First-principles data

Formula; Space group; System; Functional; DOS within ~0.4 eV of E_F [states/eV per atom]
RhPt2; P-3m1; Pd substituting for Rh, under +1.5% of biaxial strain in the (0001) plane ({111} on the underlying cubic axes), 25% Pd; DFT (r2SCAN); 1.549